Task: estimate the DFT-r2SCAN result for Mn8B (#225).
Answer: V/N 12.9 A^3/atom

Task: estimate the DFT-r2SCAN result for GeNbO4 (#9).
Answer: V/N 12.8 A^3/atom

Q: What does r2SCAN+rVV10 give for La2NiSnS6 (#31)?
A: The V/N is 20.7 A^3/atom.

Task: estimate the DFT-r2SCAN result for Sc2InN2 (R3m).
Answer: mass density 5.07 g/cm^3, decomposition energy (negative if stable) 335 meV/atom, atomisation energy per atom 5.42 eV per atom and total DOS at the Fermi energy 0.13 per eV per atom

Q: What does DFT-r2SCAN give for the (012) surface plane of PbGe2O6 (#18)?
A: The E_surf is 1.17 J/m2.

Task: estimate the DFT-r2SCAN result for Y2MgPdO5 (Pna21).
Answer: mass density 5.37 g/cm^3, decomposition energy (negative if stable) 88 meV/atom and atomisation energy per atom 5.99 eV per atom

Task: estimate the r2SCAN+U result for ZnNi4O5 (C2/m).
Answer: formation enthalpy -1.30 eV per atom

Task: estimate the DFT-r2SCAN result for Ni4AlS4 (#215).
Answer: mass density 4.58 g/cm^3, atomisation energy per atom 4.26 eV per atom and total DOS at the Fermi energy 0.65 per eV per atom

Task: estimate the DFT-r2SCAN result for FeTaO4 (I41/a).
Answer: G-modulus 51.4 GPa and Young's modulus 143 GPa

Task: estimate the r2SCAN+rVV10 result for Ga2Sn2O6(N2O2) (#58).
Answer: total magnetic moment per atom 0.00 μB/atom

Q: What does r2SCAN+U give for BaVO3 (#140)?
A: The B_0 is 157 GPa.

Task: estimate the DFT-r2SCAN result for Mn3Pd (#123).
Answer: maximum magnetic moment on an individual atom 3.96 μB, magnetization 0.00 T, modulus of the electron spin polarization P(E_F) 0.00 % and energy advantage of parallel spin alignment over the best alternative arrangement -230 meV per magnetic atom

Task: estimate the r2SCAN+U result for Ni2CoMoO6 (#2).
Answer: formation enthalpy -1.51 eV per atom

Q: What does DFT-r2SCAN give for Nb2Te5 (#11)?
A: The V/N is 29.1 A^3/atom.

Q: What does DFT-r2SCAN give for the (0001) surface plane of D019 Fe3Ge (#194)?
A: The E_surf is 1.64 J/m2.

Task: estimate the r2SCAN+rVV10 result for Pt2CrO7 (#4).
Answer: mass density 6.95 g/cm^3, decomposition energy (negative if stable) 121 meV/atom and atomisation energy per atom 4.56 eV per atom

Q: What does DFT-r2SCAN give for Ga3AlO3 (#147)?
A: The formation enthalpy is -1.57 eV per atom.

Task: estimate the DFT-r2SCAN result for the (110) surface plane of ScFeGa3 (#221).
Answer: E_surf 1.31 J/m2

Q: What does r2SCAN+rVV10 give for CrTeAt (#109)?
A: The G-modulus is 18 GPa and the Young's modulus is 45 GPa.

Q: What does DFT-r2SCAN give for Hf3WN6 (#148) (spin-unpolarized)?
A: The calculated direct band gap is 1.76 eV.

Task: estimate the DFT-r2SCAN result for LiMnP (Pnma).
Answer: B_0 57 GPa

Task: estimate the DFT-r2SCAN result for Tb3V (#123).
Answer: V/N 27.7 A^3/atom

Q: What does DFT-r2SCAN give for the (001) surface of CuMnFeO4 (P4122) (remark: may be polar)?
A: The E_surf is 1.16 J/m2.

Q: What does G0W0@HSE06 with spin-orbit coupling give for SrCaAg2Bi2 (#11) (start: HSE06)?
A: The G0W0 class margin is 0.47 eV, the E_inv (G0W0, negative for inverted bands) is -0.47 eV and the lasting inversion energy E_inv at the G_0W_0 level is -0.47 eV.

Q: What does r2SCAN+rVV10 give for La2LuB3N6 (P-1)?
A: The mass density is 6.69 g/cm^3, the decomposition energy (negative if stable) is 51 meV/atom and the atomisation energy per atom is 6.68 eV per atom.

Task: estimate the r2SCAN+rVV10 result for Ge5OSe4 (P-3).
Answer: V/N 22.0 A^3/atom

Task: estimate the DFT-r2SCAN result for ZnMo2O5 (#2).
Answer: mass density 6.16 g/cm^3, decomposition energy (negative if stable) 88 meV/atom and atomisation energy per atom 5.30 eV per atom

Q: What does DFT-r2SCAN give for TlGeSe3 (#1)?
A: The V/N is 29.6 A^3/atom.

Task: estimate the G0W0@HSE06 with spin-orbit coupling result for Sb3Te2S (#164) (start: HSE06).
Answer: G0W0 class margin 0.34 eV and E_inv (G0W0, negative for inverted bands) -0.34 eV

Q: What does revTPSS give for YFe2GaGe (#107)?
A: The maximum magnetic moment on an individual atom is 1.93 μB, the magnetization is 0.00 T, the modulus of the electron spin polarization P(E_F) is 0.00 % and the energy advantage of parallel spin alignment over the best alternative arrangement is -22 meV per magnetic atom.

Task: estimate the LAK result for zinc-blende AlP (F-43m).
Answer: total magnetic moment per atom 0.00 μB/atom

Q: What does DFT-r2SCAN give for ZnInGeN3 (#9)?
A: The V/N is 12.7 A^3/atom.